DFT results

formula & case & method & remark & formation energy relative to monoclinic P21/c bulk and gas-phase H2O at 0 K [meV per cation] \\
\hline
freestanding (010)-oriented ZrO2 thin film 6 cation layers thick, cut from the ferroelectric orthorhombic Pca2_1 phase & polar axis c, with 4 H2O taken up on each face per 27 Å² cell & one-shot HSE06 on r2SCAN+rVV10 orbitals and geometries & not checked against measurements & -118.3 \\